DFT results

[r²SCAN+rVV10] single Ta adatom on a free-standing pristine 1T-SnS2 monolayer (remark: this method missed its lab check; may not be converged; a lower state that displaces an atom of the sheet isn't counted): E_ads at the most favorable site, referenced to the isolated atom, positive for binding = 8.96 eV, energy relative to bulk Ta at its deepest site = -0.65 eV